Relaxed structures from a DFT study of interstitial O near the interface of amorphous Al2O3 on monolayer MoS2

They can include metastable forms and reference structures, such as a clean host or a free molecule. Learned potentials proposed many of the starting structures, and made any amorphous part.

A periodic cell (Al60H8Mo16O95S32, charge -2), relaxed in r2SCAN+rVV10:
211
Lattice="12.6898 0 0 0 10.9897 0 0 0 19.6064" pbc="T T T"
S 4.009 6.939 1.413
S 3.98 1.469 1.546
S 7.164 1.457 1.542
S 5.572 4.204 1.538
S 8.753 4.2 1.537
S 11.924 4.201 1.542
S 0.838 6.949 1.55
S 7.158 6.952 1.538
S 10.332 6.964 1.537
S 8.743 9.7 1.548
S 0.8 1.439 1.632
S 10.336 1.445 1.562
S 2.394 4.23 1.578
S 2.419 9.687 1.565
S 5.548 9.694 1.559
S 11.904 9.681 1.595
Mo 8.74 0.536 3.11
Mo 11.907 0.525 3.142
Mo 2.422 0.559 3.127
Mo 5.57 0.577 3.105
Mo 0.794 3.292 3.13
Mo 3.988 3.294 3.105
Mo 7.176 3.287 3.1
Mo 10.336 3.292 3.104
Mo 8.763 6.026 3.092
Mo 11.907 6.032 3.093
Mo 2.494 6.101 3.097
Mo 5.518 6.065 3.08
Mo 3.997 8.649 3.102
Mo 0.816 8.768 3.117
Mo 7.161 8.787 3.094
Mo 10.318 8.779 3.124
S 5.577 4.212 4.65
S 11.916 4.23 4.644
S 7.163 6.946 4.64
S 5.562 9.702 4.648
S 0.813 1.453 4.69
S 3.993 1.473 4.667
S 7.16 1.467 4.673
S 10.325 1.464 4.671
S 2.405 4.239 4.658
S 8.75 4.206 4.661
S 0.819 6.939 4.672
S 4.044 6.94 4.689
S 10.327 6.946 4.665
S 2.423 9.673 4.655
S 8.726 9.695 4.673
S 11.919 9.676 4.688
O 4.286 7.003 6.23
H 1.877 10.771 6.589
H 8.255 7.022 6.763
H 8.709 1.638 6.931
H 3.078 2.374 7.338
O 11.254 3.572 7.32
O 2.124 2.712 7.41
O 2.117 0.015 7.498
O 9.216 1.616 7.748
O 11.581 6.596 7.741
O 8.467 6.936 7.709
O 10.447 9.188 7.702
O 12.173 0.717 7.819
O 4.63 2.118 7.809
O 0.626 8.962 7.908
Al 10.973 2.05 8.021
O 6.591 4.647 7.993
O 3.835 4.866 7.972
Al 4 6.619 7.978
O 0.998 5.395 8.052
Al 11.939 4.888 8.173
Al 10.16 7.575 8.194
Al 11.883 9.946 8.243
Al 1.152 1.419 8.267
Al 0.68 7.195 8.311
O 2.615 7.662 8.286
Al 5.201 3.693 8.388
Al 2.227 4.213 8.402
O 5.596 7.253 8.544
Al 2.388 9.457 8.472
O 4.421 9.967 8.459
Al 7.06 6.161 8.604
Al 5.082 0.678 8.697
O 6.745 1.158 9.147
O 0.348 2.808 9.271
Al 8.491 1.504 9.408
Al 5.372 8.773 9.413
O 2.169 1.184 9.712
O 10.542 2.005 9.773
O 11.487 4.8 9.899
O 10.024 7.242 9.903
O 0.131 7.358 10.023
O 11.92 10.015 10.046
O 2.615 3.886 10.08
O 9.203 0.058 10.166
O 5.207 3.532 10.19
O 2.035 9.736 10.25
O 7.507 6.261 10.318
O 6.744 9.417 10.263
O 4.737 0.674 10.492
O 3.626 6.272 10.527
Al 1.599 2.598 10.621
O 7.916 2.65 10.654
Al 11.704 3.128 10.66
Al 11.439 6.385 10.742
Al 10.949 0.331 10.788
Al 6.098 2.036 10.843
Al 3.02 0.236 10.944
O 4.513 8.696 10.938
Al 0.463 8.899 10.915
Al 3.929 4.639 11.069
Al 8.086 10.139 11.112
Al 8.848 7.18 11.309
O 12.345 1.272 11.403
Al 3.306 7.598 11.598
O 0.465 3.391 11.821
Al 6.728 5.689 11.785
O 9.058 8.87 11.828
Al 5.509 10.033 11.771
O 6.945 0.236 12.024
O 10.482 3.519 12.044
O 2.456 1.768 12.116
Al 8.744 3.197 12.074
O 10.126 6.234 12.093
O 1.65 8.022 12.154
O 5.223 5.05 12.333
O 12.464 5.794 12.274
O 11.939 8.517 12.343
O 3.813 10.496 12.433
O 10.443 10.884 12.517
O 5.761 2.361 12.621
O 2.78 4.469 12.637
O 7.61 4.393 12.682
O 7.645 6.865 12.744
Al 0.581 1.698 12.862
Al 10.418 9.178 13.028
Al 0.917 4.545 13.099
Al 10.853 4.957 13.079
Al 0.348 7.266 13.146
O 8.694 1.884 13.217
O 6.107 9.094 13.2
O 3.895 7.223 13.327
Al 6.964 1.323 13.62
Al 3.084 2.802 13.604
O 1.252 0.134 13.685
Al 10.198 1.136 13.712
Al 5.973 3.896 13.692
Al 2.996 10.912 13.865
Al 3.296 5.683 14.01
O 11.878 1.638 14.102
O 1.36 2.949 14.139
Al 8.021 5.784 14.095
O 1.456 5.973 14.162
Al 4.797 8.478 14.17
O 12.084 4.428 14.318
O 9.542 4.836 14.308
O 4.227 3.958 14.498
O 9.346 8.726 14.469
O 3.589 1.381 14.658
O 11.978 7.241 14.682
O 6.76 2.693 14.826
O 6.465 5.327 14.81
Al 7.373 9.22 14.761
O 6.83 10.984 14.813
O 3.56 9.599 14.922
O 11.581 9.853 14.928
Al 0.149 0.051 15.053
O 9.656 0.528 15.228
Al 12.495 2.913 15.395
O 5.913 8.327 15.51
Al 12.647 5.729 15.672
O 8.384 6.631 15.709
O 3.546 5.957 15.815
Al 10.042 7.209 15.755
Al 9.812 4.422 16.043
Al 12.437 8.476 16
Al 9.927 9.887 16.026
O 1.075 9.697 16.078
O 0.42 1.363 16.242
O 10.708 2.898 16.256
Al 4.31 4.418 16.263
Al 3.97 1.518 16.405
O 10.91 5.748 16.404
O 8.14 9.703 16.43
O 0.578 4.199 16.488
Al 2.781 9.613 16.503
Al 6.915 2.831 16.592
Al 7 5.586 16.588
O 0.859 7.091 16.632
Al 6.958 0.099 16.653
Al 9.747 1.477 16.702
O 3.249 3.093 16.828
O 8.237 4.204 16.784
O 10.789 8.433 16.773
O 5.626 1.399 16.877
O 5.805 4.171 17.05
Al 2.535 6.706 17.114
O 2.904 0.282 17.198
O 8.052 1.518 17.155
Al 5.467 8.155 17.203
O 3.538 8.226 17.313
O 10.464 0.071 17.49
Al 1.866 3.905 17.636
Al 1.258 0.869 17.685
O 6.235 6.729 17.668
O 5.841 9.866 17.697
H 11.248 10.899 18.05
O 2.534 5.372 18.196
H 5.432 10.254 18.48
O 0.268 10.759 18.542
O 1.397 2.441 18.552
H 0.441 10.314 19.374
H 1.097 2.408 19.481

A periodic cell (Al60H8Mo16O95S32, charge -2), relaxed in r2SCAN+rVV10:
211
Lattice="12.6898 0 0 0 10.9897 0 0 0 19.6064" pbc="T T T"
S 11.537 4.224 1.446
S 0.424 6.992 1.419
S 3.642 6.982 1.435
S 3.609 1.474 1.493
S 6.773 1.482 1.485
S 9.947 1.472 1.481
S 2.013 4.231 1.467
S 5.184 4.236 1.492
S 8.353 4.227 1.46
S 6.759 6.981 1.497
S 9.939 6.998 1.45
S 2.062 9.699 1.527
S 5.167 9.702 1.531
S 8.349 9.725 1.482
S 11.514 9.727 1.49
S 0.421 1.465 1.554
Mo 2.029 6.101 2.933
Mo 8.359 0.564 3.041
Mo 0.421 3.326 3.037
Mo 3.598 3.315 3.038
Mo 6.784 3.318 3.041
Mo 9.949 3.323 3.015
Mo 8.382 6.057 3.015
Mo 11.536 6.069 2.987
Mo 0.416 8.788 3.023
Mo 9.943 8.814 3.038
Mo 2.038 0.57 3.066
Mo 5.194 0.583 3.055
Mo 11.525 0.556 3.058
Mo 5.155 6.078 3.069
Mo 3.623 8.701 3.106
Mo 6.787 8.809 3.054
S 11.531 4.266 4.548
S 0.432 1.495 4.613
S 3.609 1.493 4.608
S 6.786 1.493 4.609
S 9.946 1.5 4.587
S 5.184 4.22 4.603
S 8.375 4.236 4.586
S 2.014 4.292 4.558
S 0.452 6.961 4.56
S 6.815 6.957 4.581
S 9.968 6.973 4.574
S 2.002 9.687 4.598
S 5.198 9.731 4.615
S 8.368 9.726 4.611
S 11.539 9.707 4.6
S 3.721 6.975 4.797
O 4.531 7.227 6.195
H 1.904 10.744 6.605
H 8.403 7.006 6.788
H 8.885 1.654 6.947
H 3.178 2.403 7.337
O 11.403 3.576 7.33
O 2.228 2.744 7.414
O 2.22 0.023 7.481
O 8.582 6.945 7.738
O 10.553 9.195 7.745
O 12.289 0.717 7.844
O 9.362 1.634 7.78
O 4.743 2.162 7.817
O 11.69 6.605 7.763
O 3.962 4.936 7.932
Al 4.153 6.698 7.855
O 0.733 8.974 7.934
O 6.71 4.676 7.979
Al 11.12 2.073 8.075
O 1.113 5.414 8.069
Al 12.058 4.899 8.198
Al 10.275 7.579 8.232
Al 1.269 1.433 8.274
Al 0.799 7.209 8.339
O 2.74 7.68 8.269
Al 11.99 9.954 8.282
Al 5.316 3.74 8.389
Al 2.374 4.262 8.389
Al 2.504 9.476 8.485
O 4.529 10.001 8.482
Al 7.167 6.178 8.631
O 5.715 7.276 8.563
Al 5.195 0.719 8.708
O 6.865 1.181 9.149
O 0.441 2.792 9.297
Al 8.61 1.514 9.43
Al 5.481 8.796 9.424
O 2.289 1.192 9.71
O 10.649 2.016 9.812
O 11.611 4.805 9.926
O 10.136 7.231 9.936
O 2.749 3.885 10.058
O 0.251 7.365 10.05
O 12.031 10.018 10.083
O 9.316 0.064 10.194
O 5.342 3.59 10.201
O 7.607 6.253 10.348
O 6.855 9.431 10.281
O 2.152 9.745 10.265
O 4.846 0.74 10.494
Al 1.724 2.611 10.623
O 3.697 6.273 10.596
O 8.028 2.651 10.684
Al 11.821 3.127 10.698
Al 11.055 0.332 10.825
Al 11.562 6.388 10.778
Al 6.203 2.069 10.858
O 4.631 8.703 10.949
Al 0.58 8.906 10.947
Al 3.146 0.256 10.951
Al 4.035 4.647 11.093
Al 8.198 10.142 11.134
Al 8.955 7.162 11.338
O 12.438 1.276 11.442
Al 3.414 7.621 11.621
O 0.593 3.393 11.836
Al 6.828 5.674 11.821
O 9.157 8.858 11.845
Al 5.638 10.01 11.804
O 7.057 0.225 12.057
O 2.56 1.756 12.123
Al 8.861 3.195 12.107
O 10.6 3.523 12.076
O 10.247 6.237 12.133
O 1.764 8.057 12.19
O 12.59 5.79 12.308
O 5.318 5.053 12.397
O 12.048 8.496 12.37
O 3.947 10.505 12.429
O 5.869 2.367 12.645
O 2.912 4.422 12.644
O 10.552 10.861 12.551
O 7.72 4.384 12.709
O 7.76 6.851 12.771
Al 0.708 1.69 12.879
Al 10.518 9.148 13.032
Al 1.054 4.536 13.124
Al 10.979 4.955 13.113
O 8.815 1.874 13.243
Al 0.488 7.259 13.177
O 6.235 9.076 13.229
O 4.022 7.233 13.315
Al 7.078 1.315 13.639
Al 3.212 2.79 13.637
O 1.374 0.114 13.7
Al 10.315 1.121 13.741
Al 6.064 3.888 13.757
Al 3.119 10.882 13.864
Al 3.489 5.656 13.986
O 11.999 1.623 14.128
Al 8.143 5.766 14.118
O 1.478 2.929 14.164
O 1.619 5.948 14.174
Al 4.934 8.438 14.199
O 9.663 4.818 14.336
O 12.214 4.422 14.352
O 9.48 8.699 14.496
O 4.313 3.955 14.574
O 3.725 1.345 14.65
O 12.15 7.233 14.723
O 6.592 5.315 14.831
Al 7.503 9.211 14.782
O 6.965 10.972 14.837
O 6.867 2.673 14.855
O 3.692 9.572 14.925
O 11.708 9.843 14.989
Al 0.274 0.038 15.069
O 9.781 0.519 15.261
Al 12.609 2.895 15.417
O 6.054 8.315 15.538
Al 0.08 5.712 15.703
O 3.772 6.056 15.744
O 8.499 6.608 15.743
Al 10.143 7.203 15.805
Al 12.568 8.46 16.038
Al 9.914 4.415 16.074
O 1.216 9.668 16.098
Al 10.066 9.88 16.056
O 0.545 1.341 16.265
O 10.822 2.892 16.287
Al 4.11 1.476 16.39
Al 4.308 4.469 16.429
O 11.026 5.74 16.426
O 0.683 4.18 16.54
Al 2.923 9.59 16.506
O 8.277 9.687 16.453
Al 7.005 2.817 16.62
Al 7.088 5.56 16.605
Al 7.095 0.084 16.678
Al 9.863 1.471 16.734
O 1.008 7.048 16.69
O 3.333 2.991 16.822
O 8.334 4.187 16.813
O 10.917 8.415 16.814
O 5.752 1.366 16.904
Al 2.72 6.704 17.036
O 5.88 4.155 17.064
O 3.049 0.243 17.207
O 8.168 1.511 17.186
Al 5.61 8.145 17.228
O 3.68 8.223 17.341
O 10.582 0.066 17.527
Al 1.988 3.812 17.633
Al 1.399 0.812 17.686
O 6.351 6.709 17.701
O 5.994 9.849 17.736
O 2.937 5.228 17.948
H 11.355 10.882 18.097
H 5.506 10.267 18.456
O 1.521 2.376 18.585
O 0.404 10.719 18.569
H 0.691 10.201 19.325
H 1.022 2.364 19.424

A periodic cell (Al60H8Mo16O95S32, charge -1, net moment 1 μB), relaxed in r2SCAN+rVV10:
211
Lattice="12.6898 0 0 0 10.9897 0 0 0 19.6064" pbc="T T T"
S 3.787 7.065 1.449
S 3.77 1.61 1.528
S 6.954 1.608 1.527
S 5.36 4.329 1.511
S 8.535 4.355 1.53
S 11.709 4.357 1.535
S 0.596 7.111 1.509
S 6.962 7.111 1.514
S 10.113 7.117 1.532
S 2.195 9.847 1.538
S 5.356 9.852 1.529
S 8.529 9.855 1.538
S 0.567 1.612 1.619
S 10.117 1.607 1.55
S 2.173 4.34 1.55
S 11.668 9.848 1.567
Mo 5.361 6.173 3.05
Mo 2.195 0.713 3.099
Mo 5.362 0.721 3.086
Mo 8.524 0.692 3.098
Mo 11.686 0.684 3.127
Mo 3.775 3.436 3.088
Mo 6.949 3.435 3.087
Mo 0.588 3.452 3.129
Mo 10.12 3.451 3.096
Mo 2.207 6.2 3.063
Mo 8.535 6.187 3.083
Mo 11.704 6.195 3.077
Mo 3.783 8.842 3.067
Mo 0.589 8.924 3.082
Mo 6.946 8.935 3.082
Mo 10.103 8.935 3.112
S 3.777 1.611 4.644
S 5.36 4.358 4.638
S 11.696 4.394 4.641
S 0.609 7.1 4.641
S 3.801 7.07 4.589
S 6.939 7.099 4.634
S 10.116 7.1 4.649
S 2.198 9.821 4.605
S 5.345 9.847 4.63
S 0.597 1.605 4.676
S 6.942 1.614 4.659
S 10.105 1.621 4.658
S 2.199 4.382 4.652
S 8.529 4.359 4.651
S 8.511 9.85 4.663
S 11.707 9.832 4.669
O 3.858 7.044 6.074
H 1.95 10.675 6.577
H 8.261 7.028 6.768
H 8.927 1.906 7.025
H 3.147 2.348 7.308
O 11.313 3.541 7.337
O 2.181 2.661 7.366
O 2.214 10.939 7.473
O 11.604 6.607 7.702
O 8.469 6.922 7.71
O 10.487 9.175 7.662
O 12.275 0.673 7.829
O 9.363 1.644 7.841
O 4.668 2.065 7.783
O 0.695 8.926 7.865
O 6.607 4.58 8.025
Al 11.146 2.043 8.133
O 3.818 4.802 8.102
Al 11.957 4.916 8.118
O 1.026 5.368 8.062
Al 1.266 1.345 8.234
Al 10.179 7.574 8.182
Al 11.939 9.899 8.214
Al 0.73 7.173 8.313
Al 5.209 3.63 8.4
O 2.639 7.611 8.436
O 4.487 9.921 8.445
Al 2.17 4.097 8.459
Al 2.455 9.411 8.484
Al 7.078 6.107 8.606
O 5.582 7.171 8.589
Al 5.106 0.636 8.692
Al 3.919 6.453 8.701
O 6.777 1.097 9.13
O 0.432 2.788 9.23
Al 8.497 1.43 9.4
Al 5.473 8.756 9.375
O 2.303 1.145 9.669
O 10.777 1.959 9.899
O 11.523 4.85 9.855
O 10.053 7.247 9.893
O 0.175 7.343 10.014
O 11.96 9.934 10.006
O 9.305 0.058 10.167
O 5.213 3.416 10.199
O 2.583 3.807 10.152
O 6.839 9.375 10.25
O 7.557 6.22 10.313
O 2.095 9.707 10.255
O 4.808 0.579 10.507
O 3.701 6.185 10.497
Al 1.579 2.438 10.648
O 7.971 2.599 10.64
Al 11.745 3.275 10.65
Al 11.478 6.421 10.743
Al 11.142 0.316 10.802
Al 6.154 1.951 10.862
O 4.599 8.608 10.899
Al 0.525 8.882 10.907
Al 3.075 0.183 10.955
Al 3.96 4.488 11.099
Al 8.182 10.123 11.098
Al 8.89 7.173 11.313
O 0.052 0.984 11.388
Al 3.382 7.566 11.615
O 0.455 3.288 11.837
Al 6.793 5.64 11.783
O 9.128 8.86 11.849
Al 5.579 9.983 11.752
O 7.012 0.208 12.002
O 10.523 3.547 12.022
O 2.558 1.708 12.137
Al 8.802 3.153 12.06
O 10.191 6.249 12.098
O 1.723 7.946 12.127
O 5.278 4.993 12.297
O 12.522 5.739 12.255
O 12.019 8.471 12.335
O 3.868 10.394 12.428
O 10.576 10.87 12.503
O 5.824 2.312 12.631
O 2.832 4.422 12.637
O 7.67 4.347 12.68
O 7.696 6.827 12.74
Al 0.695 1.586 12.904
Al 10.51 9.156 13.034
Al 0.962 4.472 13.095
Al 10.909 4.959 13.085
Al 0.42 7.206 13.134
O 8.777 1.841 13.208
O 6.17 9.056 13.188
O 3.973 7.161 13.31
Al 7.04 1.28 13.623
Al 3.164 2.742 13.616
Al 10.276 1.091 13.716
Al 6.043 3.85 13.693
O 1.366 0.073 13.772
Al 3.104 10.856 13.88
Al 3.349 5.63 14.014
O 11.957 1.59 14.089
O 1.436 2.893 14.139
Al 8.077 5.757 14.099
O 1.516 5.916 14.149
Al 4.876 8.423 14.166
O 12.143 4.38 14.311
O 9.604 4.822 14.309
O 4.294 3.921 14.49
O 9.421 8.687 14.469
O 3.7 1.329 14.659
O 12.049 7.185 14.672
O 6.838 2.651 14.826
O 6.523 5.286 14.805
Al 7.455 9.174 14.761
O 6.911 10.937 14.809
O 3.633 9.53 14.934
O 11.662 9.793 14.915
Al 0.228 10.974 15.097
O 9.735 0.473 15.226
Al 12.559 2.862 15.391
O 5.993 8.274 15.502
Al 0.022 5.675 15.668
O 8.437 6.601 15.712
O 3.613 5.916 15.808
Al 10.102 7.16 15.757
Al 9.879 4.377 16.037
Al 12.506 8.411 16
Al 10 9.834 16.028
O 1.13 9.643 16.142
O 10.773 2.851 16.24
O 0.473 1.319 16.26
Al 4.38 4.376 16.261
Al 4.053 1.471 16.411
O 10.976 5.702 16.403
O 8.215 9.656 16.434
O 0.645 4.148 16.483
Al 2.851 9.562 16.514
Al 6.99 2.786 16.593
Al 7.064 5.543 16.59
O 0.929 7.031 16.626
Al 7.036 0.053 16.654
Al 9.824 1.427 16.699
O 3.321 3.044 16.815
O 8.306 4.164 16.781
O 10.86 8.381 16.772
O 5.708 1.353 16.885
O 5.875 4.124 17.048
Al 2.607 6.658 17.113
O 2.979 0.236 17.197
O 8.131 1.473 17.153
Al 5.54 8.109 17.196
O 3.609 8.176 17.323
O 10.55 0.023 17.482
Al 1.94 3.856 17.624
Al 1.337 0.828 17.69
O 6.295 6.681 17.673
O 5.914 9.819 17.692
H 11.306 10.849 18.078
O 2.617 5.319 18.189
H 5.479 10.217 18.456
O 1.501 2.398 18.561
O 0.341 10.779 18.618
H 0.64 10.21 19.331
H 1.056 2.384 19.432

A periodic cell (Al60H8Mo16O95S32, charge -1, net moment 1 μB), relaxed in r2SCAN+rVV10:
211
Lattice="12.6898 0 0 0 10.9897 0 0 0 19.6064" pbc="T T T"
S 2.906 9.159 1.429
S 1.334 0.916 1.54
S 4.485 0.918 1.481
S 7.662 0.923 1.483
S 10.837 0.929 1.503
S 2.914 3.692 1.485
S 6.08 3.675 1.465
S 9.254 3.668 1.479
S 12.414 3.682 1.507
S 1.31 6.436 1.5
S 4.483 6.416 1.465
S 7.662 6.42 1.47
S 10.834 6.425 1.484
S 6.076 9.174 1.47
S 9.252 9.178 1.474
S 12.418 9.163 1.516
Mo 6.074 0.008 3.038
Mo 9.246 0.009 3.047
Mo 4.5 2.776 3.033
Mo 7.661 2.763 3.031
Mo 2.908 5.518 3.039
Mo 6.073 5.501 3.028
Mo 9.249 5.501 3.031
Mo 10.813 8.247 3.048
Mo 4.477 8.255 3.025
Mo 7.667 8.259 3.022
Mo 12.412 0.008 3.064
Mo 1.335 2.787 3.051
Mo 10.834 2.76 3.058
Mo 12.409 5.51 3.055
Mo 1.351 8.277 3.055
Mo 2.917 10.937 3.054
S 1.322 0.938 4.592
S 4.493 0.931 4.598
S 7.655 0.933 4.596
S 10.825 0.93 4.617
S 2.926 3.695 4.591
S 6.078 3.678 4.595
S 9.239 3.678 4.599
S 12.436 3.678 4.604
S 1.318 6.429 4.614
S 4.495 6.425 4.596
S 7.658 6.424 4.573
S 10.816 6.418 4.599
S 2.922 9.148 4.581
S 6.078 9.164 4.592
S 9.232 9.166 4.601
S 12.407 9.161 4.615
O 2.961 9.112 6.078
H 1.913 0.068 6.603
H 8.187 6.99 6.768
H 8.613 1.648 6.916
H 2.938 2.528 7.336
O 11.121 3.743 7.29
O 1.979 2.856 7.397
O 2.007 0.195 7.554
O 9.108 1.755 7.734
O 8.32 7.082 7.728
O 10.332 9.36 7.701
O 12.059 0.885 7.821
O 4.48 2.277 7.802
O 11.422 6.766 7.754
O 0.507 9.095 7.884
Al 10.855 2.221 8.011
O 6.435 4.792 8.024
O 3.663 5.037 8.072
O 0.835 5.545 8.072
Al 11.772 5.055 8.175
Al 10.014 7.759 8.22
Al 11.78 10.105 8.235
Al 1.025 1.572 8.291
Al 0.53 7.342 8.332
Al 5.044 3.838 8.408
Al 2.025 4.324 8.428
O 2.465 7.752 8.412
Al 2.284 9.566 8.37
O 4.351 10.132 8.426
Al 6.909 6.308 8.626
O 5.403 7.373 8.593
Al 4.956 0.84 8.687
Al 3.753 6.648 8.777
O 6.617 1.32 9.143
O 0.233 3.001 9.266
Al 8.37 1.669 9.401
Al 5.296 8.966 9.373
O 2.026 1.359 9.745
O 10.416 2.183 9.761
O 11.322 4.967 9.902
O 9.871 7.435 9.926
O 12.665 7.515 10.033
O 11.807 10.184 10.037
O 2.453 4.057 10.12
O 9.082 0.229 10.174
O 5.049 3.648 10.212
O 1.924 9.873 10.198
O 7.358 6.43 10.338
O 6.647 9.573 10.268
O 4.607 0.793 10.493
O 3.532 6.399 10.544
Al 1.445 2.751 10.658
O 7.782 2.808 10.656
Al 11.557 3.306 10.67
Al 10.828 0.494 10.787
Al 11.281 6.552 10.754
Al 2.877 0.355 10.915
Al 5.981 2.157 10.864
O 4.404 8.82 10.892
Al 0.34 9.06 10.896
Al 3.798 4.703 11.134
Al 7.972 10.313 11.134
Al 8.703 7.367 11.34
O 12.227 1.446 11.39
Al 3.184 7.797 11.63
O 0.315 3.56 11.841
Al 6.599 5.85 11.809
Al 5.37 10.193 11.751
O 8.931 9.05 11.877
O 6.797 0.415 12.011
O 2.321 1.929 12.148
Al 8.599 3.36 12.081
O 10.336 3.681 12.059
O 9.974 6.395 12.102
O 1.522 8.164 12.133
O 5.084 5.209 12.339
O 12.314 5.958 12.282
O 11.822 8.695 12.351
O 3.643 10.6 12.415
O 10.321 0.074 12.518
O 5.613 2.52 12.635
O 2.642 4.635 12.651
O 7.465 4.551 12.7
O 7.498 7.033 12.77
Al 0.432 1.861 12.877
Al 0.762 4.712 13.119
Al 10.7 5.125 13.095
Al 0.208 7.429 13.146
Al 10.315 9.365 13.081
O 8.54 2.046 13.223
O 5.952 9.266 13.191
O 3.764 7.38 13.323
Al 6.816 1.486 13.635
Al 2.93 2.952 13.635
O 1.094 0.292 13.688
Al 10.047 1.307 13.714
Al 5.828 4.052 13.714
Al 2.839 0.08 13.847
Al 3.15 5.844 14.029
O 11.726 1.807 14.107
Al 7.867 5.949 14.122
O 1.209 3.118 14.158
O 1.319 6.143 14.161
Al 4.651 8.653 14.172
O 11.932 4.598 14.333
O 9.39 5.008 14.327
O 4.075 4.112 14.516
O 9.192 8.882 14.497
O 3.435 1.523 14.669
O 11.837 7.4 14.685
O 6.677 0.152 14.815
O 6.61 2.852 14.845
O 6.309 5.485 14.825
Al 7.228 9.379 14.769
O 3.398 9.758 14.919
O 11.417 10.007 14.896
Al 12.677 0.208 15.053
O 9.497 0.688 15.225
Al 12.334 3.073 15.407
O 5.763 8.483 15.509
Al 12.478 5.892 15.69
O 8.217 6.793 15.737
O 3.394 6.112 15.827
Al 9.869 7.381 15.779
Al 12.28 8.628 16
Al 9.759 10.054 16.043
Al 9.65 4.589 16.062
O 0.908 9.852 16.073
O 0.257 1.516 16.25
O 10.545 3.062 16.264
Al 4.143 4.566 16.287
Al 3.8 1.659 16.418
O 10.746 5.921 16.421
O 7.974 9.864 16.446
O 0.41 4.361 16.504
Al 2.613 9.766 16.498
Al 6.753 2.994 16.61
Al 6.835 5.75 16.61
Al 6.794 0.262 16.657
Al 9.579 1.641 16.699
O 0.701 7.245 16.65
O 3.081 3.232 16.841
O 8.075 4.368 16.806
O 10.64 8.605 16.781
O 5.457 1.556 16.888
O 5.641 4.332 17.072
Al 2.378 6.855 17.124
O 2.726 0.429 17.224
O 7.886 1.679 17.162
Al 5.307 8.322 17.202
O 3.376 8.382 17.312
O 10.279 0.234 17.496
Al 1.703 4.048 17.636
Al 1.071 1.013 17.708
O 6.071 6.9 17.689
O 5.665 10.039 17.693
H 11.091 0.078 18.026
O 2.392 5.508 18.199
H 5.147 10.487 18.373
O 0.016 10.917 18.511
O 1.202 2.596 18.575
H 0.149 10.388 19.302
H 0.65 2.717 19.367
